[WC] VTi2WSi4 (Pmm2), -2.25% biaxial strain in the (001) plane: D(E) averaged from about 0.2 eV below to about 0.2 eV above EF = 0.605 states/eV per atom
[DFT (PBEsol)] ordered Si0.5Ge0.2Sn0.3 (R3m), -4.5% biaxial strain in the (0001) plane, other dimensions held (remark: doubtful): D(E) averaged from about 0.2 eV below to about 0.2 eV above EF = 0.216 states/eV per atom, strain energy Es = 52.03 meV atom⁻¹